Computed values

TASK predicts that oxygen vacancy near the a-Al2O3/a-SiO2 interface (at a depth of 4.4 Å in amorphous Al2O3 from interface 1, 3-fold coordinated by Al) (remark: one site in one model; the same calculation in HSE06 missed its lab check) has a Fermi level above the amorphous Al2O3 VBM at which charge states 0 and -2 have equal formation energy of 4.99 eV.